DFT results

Calculations on a Ge vacancy (charge 0; 0.7 Å into the Si0.5Ge0.5 from the interface; nearest its centre are Si at 2.0 Å, Ge at 2.0 Å and Si at 2.1 Å) in a stack of heteroepitaxial Si₀.₅Ge₀.₅ on Si(001) constrained to the substrate's in-plane lattice constant with PBEsol on HSE06 geometries (remark: atoms' shifts narrowly missed their lab check; one small model of the interface; includes a wider rearrangement of the stack; atoms move off their sites) yield a defect-induced initial-state Si 2p core-level shift for one atom 2.0 Å from the defect center of 0.33 eV, a defect-induced initial-state Ge 2p core-level shift for one atom 2.0 Å from the defect center of 0.07 eV, a defect-induced initial-state Si 2p core-level shift for one atom 2.1 Å from the defect center of 0.37 eV, a defect-induced initial-state Ge 2p core-level shift for one atom 2.1 Å from the defect center of 0.08 eV, a defect-induced initial-state Ge 2p core-level shift for one atom 3.5 Å from the defect center of 0.12 eV and a defect-induced initial-state Si 2p core-level shift for one atom 3.6 Å from the defect center of 0.29 eV. With PBEsol on HSE06 geometries, we obtain for a Si dangling bond (backed by three Si, a centre of the Pb family) with N in place of the Si (charge 0; 0.8 Å into the Si from the interface; nearest its centre are N at 0.0 Å, Si at 1.8 Å and Si at 1.8 Å) in a stack of Si₄O₅N₂ film on the Si(001) substrate (remark: atoms' shifts narrowly missed their lab check; one small model of the interface) a defect-induced initial-state Si 2p core-level shift for one atom 3.9 Å from the defect center of 0.00 eV.